Formula & Space group & Method & Formation enthalpy [eV/atom] \\
\hline
B1 Ga1 P2 Si4 & I-4 & LDA & -0.1 \\